First-principles data

We ran HSE06 + one-dimensional multiphonon theory on Y on Ge's site in α-quartz GeO2 [P3121] (net spin 2 μB at charge +1 and 1 μB at charge 0) (remark: it has rearranged away from the named sites; the same atoms are lower as another defect; the spin is unsure; the carrier changes its orbital on the way; a real capture probably passes through an excited state; one vibration describes it poorly; from an extrapolated curve; near or past the s-wave limit, so it only shows fast capture; such values missed their lab check badly, and real capture can be far faster) and found that its direct multiphonon hole capture cross-section at room temperature, charge state 0 is 3e-15 cm², its direct multiphonon hole capture cross-section at 150 K, charge state 0 is 2.7e-15 cm², its direct multiphonon hole capture cross-section at 450 K, charge state 0 is 3.1e-15 cm², its hole capture coefficient Cp at room temperature by direct multiphonon capture, initial charge state 0 is 1.1e-08 cm³/s and its apparent activation energy Eσ for hole capture at charge 0, from the cross-section near 300 K is 0.00 eV.
We ran HSE06 + one-dimensional multiphonon theory on a Tc-for-Ti substitution (Tc_Ti) in rutile (titanium dioxide) (M_tot = 2 μ_B at q = -1, M_tot = 3 μ_B at q = -2) (remark: depends on the cell's size; from an extrapolated curve; such values missed their lab check badly, and real capture can be far faster) and found that its direct nonradiative multiphonon electron capture cross section at room temperature, initial charge state -1 is 1.5e-15 cm², its direct nonradiative multiphonon electron capture cross section at T = 150 K, initial charge state -1 is 1.5e-15 cm², its direct nonradiative multiphonon electron capture cross section at T = 450 K, initial charge state -1 is 1.6e-15 cm², its electron capture coefficient Cn at room temperature by direct multiphonon capture, initial charge state -1 is 1.9e-08 cm³/s and its local Arrhenius activation energy of the electron-capture cross-section σn at about 300 K, trap charge -1 before capture is 0.00 eV.
When a Mn-for-Ti substitution (Mn_Ti) in tetragonal strontium titanate [I4/mcm] (M_tot = 3 μ_B at q = 0, M_tot = 4 μ_B at q = -1) is calculated with r2SCAN + one-dimensional multiphonon theory with HSE06 coupling (remark: depends on the cell's size; may include a distortion of the host itself; other routes probably dominate; such values missed their lab check badly, and real capture can be far faster), the direct multiphonon hole capture cross-section at room temperature, charge state -1 is 4.8e-18 cm².
We ran HISS + one-dimensional multiphonon theory with HSE06 coupling on Fe on Ga's site next to interstitial H in wurtzite GaN [P63mc] (net spin 5 μB at charge +1 and 4 μB at charge 0, in a metastable form at charge 0) (remark: a lower electronic state was found; other routes probably dominate; depends on where the coupling is taken; such values missed their lab check badly, and real capture can be far faster) and found that its direct multiphonon hole capture cross-section at room temperature, charge state 0 is 2.9e-20 cm².
We ran r2SCAN + one-dimensional multiphonon theory with HSE06 coupling on Ge on Y's site in cubic Y2O3 [Ia-3] (on the Y site with 6 O neighbours at a mean 2.28 Å, net spin 0 μB at charge +1 and 1 μB at charge 0) (remark: one charge is never the lowest (negative U); the carrier changes its orbital on the way; one vibration describes it poorly; from an extrapolated curve; near or past the s-wave limit, so it only shows fast capture; such values missed their lab check badly, and real capture can be far faster) and found that its direct nonradiative multiphonon electron capture cross section at room temperature, initial charge state +1 is 1.3e-13 cm².
We ran HSE06 + one-dimensional multiphonon theory on a N–N defect pair (N_O–N_O) in monoclinic hafnium oxide (3-fold Hf-coordinated O site (mean distance 2.08 Å) and 3-fold Hf-coordinated O site (mean distance 2.08 Å), total magnetic moment 1 μB for q = +3 and 2 μB for q = +2, metastable configuration for q = +2) (remark: it has rearranged away from the named sites; other routes probably dominate; such values missed their lab check badly, and real capture can be far faster) and found that its direct nonradiative multiphonon electron capture cross section at room temperature, initial charge state +3 is 3.4e-23 cm², its direct nonradiative multiphonon electron capture cross section at T = 150 K, initial charge state +3 is 4.4e-24 cm², its direct nonradiative multiphonon electron capture cross section at T = 450 K, initial charge state +3 is 3.9e-22 cm², its electron capture coefficient Cn at room temperature by direct multiphonon capture, initial charge state +3 is 3.2e-16 cm³/s and its local Arrhenius activation energy of the electron-capture cross-section σn at about 300 K, trap charge +3 before capture is 0.13 eV.
We ran HSE06 + one-dimensional multiphonon theory on a Ge-for-Cd substitution (Ge_Cd) in sphalerite-type cadmium telluride (M_tot = 1 μ_B at q = +1, M_tot = 0 μ_B at q = 0) (remark: from an extrapolated curve; other routes probably dominate; such values missed their lab check badly, and real capture can be far faster) and found that its direct nonradiative multiphonon electron capture cross section at room temperature, initial charge state +1 is 7.2e-16 cm², its direct nonradiative multiphonon electron capture cross section at T = 150 K, initial charge state +1 is 1.2e-17 cm², its direct nonradiative multiphonon electron capture cross section at T = 450 K, initial charge state +1 is 3.7e-15 cm², its electron capture coefficient Cn at room temperature by direct multiphonon capture, initial charge state +1 is 2.7e-08 cm³/s and its local Arrhenius activation energy of the electron-capture cross-section σn at about 300 K, trap charge +1 before capture is 0.12 eV.
We ran HISS + one-dimensional multiphonon theory with HSE06 coupling on a S-for-O substitution (S_O) in rutile tin dioxide [P42/mnm] (M_tot = 1 μ_B at q = +5, M_tot = 0 μ_B at q = +4) (remark: one charge is never the lowest (negative U); the same atoms are lower as another defect; it has rearranged away from the named sites; an unsure charge correction; such values missed their lab check badly, and real capture can be far faster) and found that its direct nonradiative multiphonon electron capture cross section at room temperature, initial charge state +5 is 6.8e-17 cm².
We ran r2SCAN + one-dimensional multiphonon theory with HSE06 coupling on a Tc-for-Al substitution (Tc_Al) in sapphire (alumina) (M_tot = 2 μ_B at q = +2, M_tot = 3 μ_B at q = +1) (remark: such values missed their lab check badly, and real capture can be far faster) and found that its direct multiphonon hole capture cross-section at room temperature, charge state +1 is 5.3e-19 cm².
When a Sb–Si defect pair (Sb_Si–Si_i) in diamond cubic silicon (N↑ − N↓ equivalent to 0 μB at q = +3 and 1 μB at q = +2, higher-lying local minimum at q = +2) is calculated with DD-r2SCAN + one-dimensional multiphonon theory with HSE06 coupling (remark: the pair isn't bound at some charges; the carrier changes its orbital on the way; such values missed their lab check badly, and real capture can be far faster), the direct multiphonon hole capture cross-section at room temperature, charge state +2 is 2.5e-18 cm².
We ran HSE06 + one-dimensional multiphonon theory on a Rh-for-Hf substitution (Rh_Hf) in HZO [Pc] (M_tot = 2 μ_B at q = +1, M_tot = 1 μ_B at q = 0) (remark: the host also self-traps holes; from an extrapolated curve; near or past the s-wave limit, so it only shows fast capture; such values missed their lab check badly, and real capture can be far faster) and found that its direct multiphonon hole capture cross-section at room temperature, charge state 0 is 2.1e-14 cm², its direct multiphonon hole capture cross-section at 150 K, charge state 0 is 2.9e-14 cm², its direct multiphonon hole capture cross-section at 450 K, charge state 0 is 1.7e-14 cm², its hole capture coefficient Cp at room temperature by direct multiphonon capture, initial charge state 0 is 1.5e-07 cm³/s and its apparent activation energy Eσ for hole capture at charge 0, from the cross-section near 300 K is -0.01 eV.
We ran DD-r2SCAN + one-dimensional multiphonon theory with HSE06 coupling on a C-for-Si substitution (C_Si) in β-silicon nitride (M_tot = 1 μ_B at q = -1, M_tot = 0 μ_B at q = -2) (remark: one charge is never the lowest (negative U); from an extrapolated curve; other routes probably dominate; such values missed their lab check badly, and real capture can be far faster) and found that its direct multiphonon hole capture cross-section at room temperature, charge state -2 is 6.1e-21 cm².
When a Co-for-In substitution (Co_In) in bixbyite indium oxide (In sublattice position coordinated by 6 O atoms, mean separation 2.18 Å, total spin magnetization 1 μB (charge state +1), 2 μB (charge state 0), metastable state of the 0 defect) is calculated with r2SCAN + one-dimensional multiphonon theory with HSE06 coupling (remark: a lower electronic state was found; other routes probably dominate; depends on where the coupling is taken; such values missed their lab check badly, and real capture can be far faster), the direct nonradiative multiphonon electron capture cross section at room temperature, initial charge state +1 is 1.6e-15 cm².